Compound; System; Theory; Remark; Result
bare (001) surface of monoclinic HfO2; "Si atom (in SiH3; bonded to 3 H, and to O of the surface) of reacted SiH4 (split into SiH3 (on Hf and O) and H (on Hf)), coverage 0.95 per nm²"; r2SCAN+rVV10; "the surface is metastable, as it has a lower form; other products may be lower"; "Si-H bond length (min) 1.47 angstrom; largest bond length d(Si–H) 1.52 angstrom; Si–O bond length to the surface 1.64 angstrom; height z (z = 0 at the top heavy atom of the adsorbate-free surface) 1.3 angstrom"
amorphous Al2O3 with 7.2 F per nm²; "Si atom (bonded to 3 H and N; one of 3 alike) of intact adsorbed trisilylamine, coverage 0.90 per nm²"; r2SCAN+rVV10; "one small patch, and a learned potential made the glass; the surface is metastable, as it has a lower form"; "Si-H bond length (min) 1.47 angstrom; largest bond length d(Si–H) 1.48 angstrom; length of the Si–N bond 1.81 angstrom; height z (z = 0 at the top heavy atom of the adsorbate-free surface) 0.7 angstrom"